DFT results

gaseous AcOMe⁺, doublet, cation of: methyl acetate by ωB97X-D3(BJ) => highest Hirshfeld spin population among the CH3 groups 0.10, minimum O atomic spin population (Hirshfeld) 0.03, highest O Hirshfeld spin population 0.82, spin population (Hirshfeld) on the C atom with no C–H bond 0.04
gaseous iPr-fmd, name: the neutral radical of the N,N'-diisopropylformamidinato ligand by ωB97X-D3(BJ) => highest Hirshfeld spin population among the CH3 groups 0.04, minimum stockholder (Hirshfeld) spin population summed over the atoms of one CH group -0.08, highest Hirshfeld spin population among the CH groups 0.03, minimum N atomic spin population (Hirshfeld) 0.42, highest N Hirshfeld spin population 0.50